Calculated properties

Within G₀W₀@r2SCAN, Hf1 Ta2 Te6 (space group C2/m, No. 12) (start: r²SCAN) is found to have a quasiparticle weight Z at the Fermi level by G0W0 from r2SCAN of 0.694, a narrowing of the bands at the Fermi level by G0W0 from r2SCAN of 0.00 % and an occupied bandwidth by G0W0 from r2SCAN of 6.19 eV.